First-principles data

Q: What does r²SCAN give for V8FeNi7Cu8 (space group Pm)?
A: The net magnetic moment μ is 0.0 μ_B/atom.

Task: estimate the r²SCAN result for FeN (space group F-43m).
Answer: maximum magnetic moment on an individual atom 3.18 μ_B, magnetization 0.00 T and energetic preference for ferromagnetism over the lowest-lying alternative ordering -275 meV per magnetic atom

Task: estimate the HSEsol result for SrCuZnGaS4 (space group P3_1).
Answer: net magnetic moment μ 0.0 μ_B/atom

Task: estimate the r²SCAN result for Zr12Ge2N4PoTe (space group Pmm2).
Answer: theoretical energy band gap 0.0 eV